HgLi2S2 (I4/mmm) by r2SCAN → calculated band-gap energy 2.92 eV